DFT results

When Pt1 Sb1 Se1 (Pmn2₁, #31) is calculated with r²SCAN, the states at Fermi level with spin-orbit coupling is 0.53 per eV per atom.
We ran r²SCAN on U4FeGa12 (Im-3m) and found that its states at Fermi level with spin-orbit coupling is 0.46 per eV per atom.
When Fe1 Pt9 Rh2 (P4/mmm, #123) is calculated with r²SCAN, the states at Fermi level with spin-orbit coupling is 1.23 per eV per atom and the cohesive energy with spin-orbit coupling is 5.23 eV/atom.
We ran r²SCAN on Mg1 Ni8 Sn4 Sr1 (I422, #97) and found that its states at Fermi level with spin-orbit coupling is 0.52 per eV per atom.
When Cu1 Sb5 Ti10 (I422, #97) is calculated with r²SCAN, the states at Fermi level with spin-orbit coupling is 0.66 per eV per atom.
When As1 Ba2 Bi1 Hg1 (Cmc2₁, #36) is calculated with r2SCAN+rVV10, the states at Fermi level with spin-orbit coupling is 0.018 per eV per atom.
When Au1 Co1 Sc3 (Fmmm, #69) is calculated with r²SCAN, the states at Fermi level with spin-orbit coupling is 0.65 per eV per atom.
When HfNi3 (R-3m) is calculated with r²SCAN, the states at Fermi level with spin-orbit coupling is 0.24 per eV per atom and the cohesive energy with spin-orbit coupling is 5.43 eV/atom.
When Ni1 Pt3 W1 (C2/c, #15) is calculated with r²SCAN, the states at Fermi level with spin-orbit coupling is 0.79 per eV per atom and the cohesive energy with spin-orbit coupling is 5.74 eV/atom.
When Cu10 Hf1 Y1 (Pmmm, #47) is calculated with r²SCAN, the states at Fermi level with spin-orbit coupling is 0.62 per eV per atom and the cohesive energy with spin-orbit coupling is 4.20 eV/atom.
When Pt3 Ti3 Zn2 (Immm, #71) is calculated with r²SCAN, the states at Fermi level with spin-orbit coupling is 0.40 per eV per atom and the cohesive energy with spin-orbit coupling is 4.82 eV/atom.
We ran r²SCAN on B4 Os1 U1 (Cmmm, #65) and found that its states at Fermi level with spin-orbit coupling is 0.49 per eV per atom.
We ran r²SCAN on Hf4 In5 Rh2 (P2/m, #10) and found that its states at Fermi level with spin-orbit coupling is 0.38 per eV per atom.
When FeNi5Pt6 (Immm) is calculated with r²SCAN, the states at Fermi level with spin-orbit coupling is 0.92 per eV per atom and the cohesive energy with spin-orbit coupling is 5.04 eV/atom.
When Fe3 Ni3 Pt2 (Pmmm, #47) is calculated with r²SCAN, the states at Fermi level with spin-orbit coupling is 0.54 per eV per atom and the cohesive energy with spin-orbit coupling is 4.96 eV/atom.
We ran r²SCAN on Co3 Sn2 Ti2 (R3m, #160) and found that its states at Fermi level with spin-orbit coupling is 0.67 per eV per atom.